BeCuGaSe3 (Cm)
functional: DFT-PBEsol
remark: doubtful
average electronic part of the relative permittivity: 9.145
static refractive index n(0) averaged over directions: 3.024

Al3BP3Sb (Pmm2, no. 25)
functional: DFT-r2SCAN
atomic volume: 20 Å^3/atom

CuPt-ordered GaP0.5As0.5 (R3m, no. 160), (0001) biaxial strain, ε∥ = +1%, ε⊥ = 0
functional: DFT (LDA)
theoretical minimum vertical band gap: 0.706 eV
lab value: GaP0.5As0.5 (alloy, F-43m): smallest direct gap = 2.04 eV (polycrystal, 1e+17 carriers per cm³, 300 K, electroreflectance)

CuPdBa2 (R3m, no. 160)
functional: SevenNet-0 (machine-learned potential)
minimum optical phonon frequency ω_min at the Γ point (imaginary modes negative): 37.18 cm-1

IrRu3 (Cmmm)
functional: r2SCAN+SOC
theoretical band gap: 0.0 eV

Ca4AsSeSCl (I-4m2, no. 119)
functional: DFT-r2SCAN
highest Gamma-point phonon wavenumber of the calculated cell: 229.1 cm-1
enthalpy of mixing ΔH_mix from the I4/mmm end members Ca4AsS2Cl and Ca4AsSe2Cl: 1.486 meV/atom

Sc2MgGeO6 (P-3m1, no. 164), +0.8% (0001) biaxial strain
functional: DFT-HSE06
theoretical band gap: 0.7 eV

GaAl3SiO8 (Cm, no. 8)
functional: DFT-PBEsol
B0: 187 GPa